{"compound": "Bi₃Mg₄Rb", "space_group": "P4/mmm, no. 123", "system": "point defect Va_Mg[0], 32-atom cell, from the pure elements", "method": "PBEsol", "remark": "doubtful", "E_form [eV]": 1.6}
{"compound": "Al₂AuCaPt", "space_group": "P4/nmm, no. 129", "system": "point defect Ca_Au[0], 30-atom cell, from the pure elements", "method": "r²SCAN+SOC", "remark": "doubtful: it includes the strain energy of another functional's geometry", "E_form [eV]": 1.6}
{"compound": "BaO₂", "space_group": "Cmce, no. 64", "system": "point defect Va_O[0] (site 2 of 2), 24-atom cell, O-rich", "method": "SevenNet-0 (machine-learned potential)", "E_form [eV]": 1.0}
{"compound": "Hf₃N₈Y₅", "space_group": "R-3m, no. 166", "system": "point defect Hfᵢ[0], 32-atom cell, from the pure elements", "method": "TM", "remark": "doubtful: it includes the strain energy of another functional's geometry", "E_form [eV]": 11.4}
{"compound": "Ag₃NbSe₂Te₂", "space_group": "Cmm2, no. 35", "system": "point defect Nbᵢ[0], 32-atom cell, from the pure elements", "method": "PET-OMat-S (machine-learned potential)", "E_form [eV]": 1.2}
{"compound": "CoGaNbRh", "space_group": "I-4m2, no. 119", "system": "point defect Va_Ga[0], 32-atom cell, from the pure elements", "method": "HSE06", "remark": "doubtful: it includes the strain energy of another functional's geometry", "E_form [eV]": 2.9}
{"compound": "AlAs₃In₅Sb₃", "space_group": "P3m1, no. 156", "system": "point defect Va_As[0] (site 2 of 3), 36-atom cell, from the pure elements", "method": "PBEsol", "E_form [eV]": 1.9}
{"compound": "Sc4HfN4", "space_group": "R-3m", "system": "neutral Hf vacancy, 36-atom cell, from the pure elements", "method": "HSE06", "remark": "doubtful: it includes the strain energy of another functional's geometry", "E_form [eV]": 3.7}
{"compound": "YInSe2", "space_group": "R3m", "system": "neutral Y vacancy, 28-atom cell, from the pure elements", "method": "MACE-MPA-0 (machine-learned potential)", "E_form [eV]": 4.1}
{"compound": "AlGa₄N₄P", "space_group": "Imm2, no. 44", "system": "point defect Va_P[0], 50-atom cell, from the pure elements", "method": "PET-OMAD-S (machine-learned potential)", "E_form [eV]": -0.1}
{"compound": "Ba₂GePt₆Sn", "space_group": "C2/m, no. 12", "system": "point defect Ge_Pt[0] (site 2 of 2), 30-atom cell, from the pure elements", "method": "r2SCAN", "E_form [eV]": 1.0}
{"compound": "C₂MnRuY", "space_group": "I-4m2, no. 119", "system": "point defect Va_Y[0], 25-atom cell, from the pure elements", "method": "GAM", "remark": "doubtful: it includes the strain energy of another functional's geometry", "E_form [eV]": 1.8}
{"compound": "SnGe7Se7Te", "space_group": "Pmm2", "system": "neutral Se interstitial, 32-atom cell, from the pure elements", "method": "r2SCAN", "E_form [eV]": 1.9}
{"compound": "C₅NbSi₂Ti₂", "space_group": "P3m1, no. 156", "system": "point defect Va_C[0] (next to 3 Nb and 1 Si), 30-atom cell, from the pure elements", "method": "HSE06", "remark": "doubtful: it includes the strain energy of another functional's geometry", "E_form [eV]": 0.9}
{"compound": "SiSrZn", "space_group": "P6₃/mmc, no. 194", "system": "point defect Cᵢ[0], 24-atom cell, from the pure elements", "method": "r²SCAN+SOC", "E_form [eV]": 2.5}
{"compound": "Ti4TaC4", "space_group": "I4/m", "system": "neutral Ta vacancy, 36-atom cell, from the pure elements", "method": "r²SCAN+SOC", "remark": "doubtful: it includes the strain energy of another functional's geometry", "E_form [eV]": 4.6}
{"compound": "Al₂Ir₃Ta", "space_group": "P4/mmm, no. 123", "system": "point defect Va_Ta[0], 24-atom cell, from the pure elements", "method": "LDA", "remark": "doubtful: it includes the strain energy of another functional's geometry", "E_form [eV]": 4.4}
{"compound": "CeNi4B", "space_group": "P6/mmm", "system": "neutral Ni vacancy (6-fold site), 36-atom cell, from the pure elements", "method": "r2SCAN", "E_form [eV]": 1.2}
{"compound": "Br₅CsMgRb₂", "space_group": "Immm, no. 71", "system": "point defect Rb_Cs[0], 36-atom cell, from the pure elements", "method": "HSE06", "E_form [eV]": 0.2}
{"compound": "Y2Sc5GaN8", "space_group": "C222", "system": "neutral N interstitial, 32-atom cell, from the pure elements", "method": "WC", "remark": "doubtful: it includes the strain energy of another functional's geometry", "E_form [eV]": 1.4}
{"compound": "AgIn₂Nb", "space_group": "P4/mmm, no. 123", "system": "point defect Va_Ag[0], 32-atom cell, from the pure elements", "method": "PBEsol", "E_form [eV]": 0.9}
{"compound": "Bi2Sb2S3Te3", "system": "neutral Bi-on-Te antisite (next to 2 Bi and 1 Sb) in a sheet, 20-atom cell, from the pure elements", "method": "LAK", "remark": "doubtful: it includes the strain energy of another functional's geometry", "E_form [eV]": 0.8}
{"compound": "PtSe₆Sn₂", "space_group": "P-31m, no. 162", "system": "point defect Se_Sn[0], 27-atom cell, from the pure elements", "method": "SOGGA", "remark": "doubtful: it includes the strain energy of another functional's geometry", "E_form [eV]": 1.6}
{"compound": "Sn2GeSiO8", "space_group": "Imm2", "system": "neutral F interstitial, 36-atom cell, from the pure elements", "method": "PBEsol+D3(BJ)", "remark": "doubtful: it includes the strain energy of another functional's geometry", "E_form [eV]": 1.4}
{"compound": "Ga₄SSeTe₂", "system": "point defect Va_Ga[0] (site 6 of 8) in a sheet, 32-atom cell, from the pure elements", "method": "HSE06", "remark": "doubtful: it includes the strain energy of another functional's geometry", "E_form [eV]": 2.3}
{"compound": "O₈Ru₃Ti", "space_group": "P2/m, no. 10", "system": "point defect Va_Ru[0] (site 1 of 2), 48-atom cell, from the pure elements", "method": "r²SCAN+D3(BJ)-ATM", "E_form [eV]": 3.7}
{"compound": "AgPbBr3", "space_group": "Pm", "system": "neutral Br vacancy (site 1 of 3), 35-atom cell, from the pure elements", "method": "LDA", "remark": "doubtful: it includes the strain energy of another functional's geometry", "E_form [eV]": 3.3}
{"compound": "Hf₅N₅Zr", "space_group": "C2/m, no. 12", "system": "point defect Va_Hf[0] (site 3 of 3), 33-atom cell, from the pure elements", "method": "r²SCAN+SOC", "remark": "doubtful: it includes the strain energy of another functional's geometry", "E_form [eV]": 2.7}
{"compound": "F₄H₅InNO", "space_group": "P-1, no. 2", "system": "point defect Va_F[0] (site 3 of 4), 24-atom cell, from the pure elements", "method": "HSE06", "remark": "doubtful: it includes the strain energy of another functional's geometry", "E_form [eV]": 5.5}
{"compound": "BiPdSe", "space_group": "P3m1, no. 156", "system": "point defect Nᵢ[0], 27-atom cell, from the pure elements", "method": "r²SCAN+SOC", "remark": "doubtful: it includes the strain energy of another functional's geometry", "E_form [eV]": 2.2}
{"compound": "Pt5ZnAs", "space_group": "P4/mmm", "system": "neutral Pt interstitial, 28-atom cell, from the pure elements", "method": "HSE06", "remark": "doubtful: it includes the strain energy of another functional's geometry", "E_form [eV]": 2.5}
{"compound": "antiperovskite Rb3AuO", "space_group": "Pm-3m", "system": "neutral O vacancy, 40-atom cell, from the pure elements", "method": "r²SCAN+D3(BJ)", "remark": "doubtful", "E_form [eV]": 2.9}